## a-InZnO (In:Zn = 1:3), O atom (bonded to 4 Zn at 1.94 to 2.04 Å), non-defective cell, melt-quench realization 7
r2SCAN results
remark: such values missed their lab check; a learned potential made the glass
quadrupole coupling C_Q of ¹⁷O: -1.63 MHz
field-gradient asymmetry η: 0.85

## Ag substituting for Ni at the Σ3 (111)[1-10] symmetric tilt grain boundary in CsCl-type NiAl, 1.76 solute atoms per nm²
r2SCAN results
remark: not checked against measurements
segregation energy from the same sort of site in bulk NiAl (negative if bound) (most stable site): -0.32 eV

## Ga(NH₂)₂(NH₃)-NHGa(NH₂)₂(NH₃) + H₂O₂(aq) Ga-N bond-cleavage step without O-O scission, on a cluster model of GaN, 1 M etchant, 3 more waters treated explicitly, bond from the metal to the incoming group forms first
PBE0-D3(BJ)/SMD//B3LYP-D4 results
remark: this method missed its lab check; the change with temperature is unreliable; the metal has fewer neighbors than in many solids, so may react far more easily than its film; the metal may hold too few waters; ωB97M-V's barriers on metals are below measured ones; forms with a further bridge, which can be much lower, were left out
log10 of the Eyring rate per bond in s⁻¹ (80 °C, 1 mol/L of etchant): 7.1

## HN(CH₃)₂ on the θ-CuAl₂(101) surface terminated by Al and Cu
rev-vdW-DF2 results
shortest bond from adsorbate N to surface Al: 2.07 Å
longest C-N bond length within the adsorbate: 1.49 Å